DFT results

At the DFT (r2SCAN) level, LaPdSn [P6₃/mmc, #194] shows a ΔH_f of -0.93 eV atom⁻¹.